Crystal  Space group  System  Method  Remark  Result
ScMo₂Si₂  No. 127  lattice parameters set to ScNb₂Si₂ values  r2SCAN meta-GGA  -  density of states within about 0.2 eV of the Fermi level 0.649 states/eV per atom
In4P3As  P3m1  +0.8% uniaxial strain along [0001]  HSE06 hybrid DFT  -  lowest optical phonon at the zone centre (negative if imaginary) 42.17 cm⁻¹
BaSeBr  No. 71  ε_[010] = -1.5%, uniaxial  r2SCAN meta-GGA  -  longest distance from Se to its first shell of neighbours 2.404 Å; mean transverse strain 0.448 %
B₂CSe  No. 122  -  r2SCAN meta-GGA  -  computed band gap 1.05 eV
Ba₂SrH₃O₃Br₃  No. 146  ε_[112̄0] = +1%, uniaxial  BEEF-vdW  -  energy relative to the unstrained cell 0.196 meV/atom; uniaxial stress, positive in tension 0.319 GPa
BaPb₂MgO  No. 123  -  WC  -  bulk modulus 50 GPa
Ba₂SrPbPt₂O₆  No. 8  -  B3PW91  -  computed smallest direct gap 2.615 eV
BaCu₂AsP  No. 107  -  PET-OMAD-S (machine-learned potential)  without LO-TO splitting  highest zone-center phonon 266 cm-1
Ag₂SnCl₆  No. 148  -  DFT (PBEsol)  -  elastic constant C33 3.16 GPa; elastic constant C44 0.98 GPa; Poisson's ratio (Hill average) 0.297
BaSrLaTaO₆  No. 146  -  DFT-LDA  -  formation energy -3.48 eV/atom
Al₂Te₂BrI  No. 8  -  r2SCAN+D3(BJ)  -  hole mass (harmonic mean over directions) 0.591 m_e
NbV₂N  No. 12  -  WC  -  computed band gap 0.00 eV